First-principles data

Formula  Case  Functional  Remark  Initial-state ΔBE(O 1s) vs. the O mean in the defect-free film [eV]  Change in the atom's initial-state O 1s binding energy on introducing the defect [eV]
amorphous InGaZnO4 (a-InGaZnO4)  O atom (neighbours Zn at 1.94 Å (which has 4 O), Zn at 1.95 Å (4 O), Zn at 2.06 Å (5 O), In at 2.51 Å (6 O); 3.32 Å from the defect) at an O vacancy (charge 0; the missing O was bonded to 2 In and 2 Zn; nearest metals In at 1.7 Å, Zn at 1.8 Å, In at 2.4 Å, Ga at 3.0 Å and Zn at 3.5 Å)  r2SCAN meta-GGA  not checked against measurements; a learned potential made the glass; includes a lasting rearrangement of the glass; with the core hole its sign may differ  -0.40  -0.68